First-principles data

formula	symmetry	system	method	remark	average volume per atom [Å³/atom]
Ta<sub>2</sub>NbPS<sub>10</sub>	Pmm2, orthorhombic	at 1 GPa	r2SCAN	doubtful: the cell's symmetry or starting geometry may have kept it from a lower structure	22.3